Calculated properties

tetragonal Ba-Rh-Ir-Sn compound Ba2RhIr3Sn4 (P-4m2, tetragonal), neutral vacant Ba site (Va_Ba), periodic cell with 30 atoms
functional: MS-PBEl
density of states within about 0.4 eV of the Fermi level: 0.594 states/eV per atom

Zr2TaSnSe8 (zirconium tantalum tin selenide), neutral Ta-on-Zr antisite defect (Ta_Zr) (site 1 of 2) in a sheet, periodic cell with 36 atoms
functional: MS-B86bl
density of states within about 0.4 eV of the Fermi level: 0.221 states/eV per atom

rhombohedral LuHCl (R-3m, rhombohedral), 2D form, 3L
functional: vdW-DF-cx
work function: 3.27 eV

BaAu2SnS4 (I222), O substituting for S, 1 in 16
functional: r²SCAN
calculated widest gap near the Fermi level: 1.290 eV
calculated gap between filled and empty levels: 1.290 eV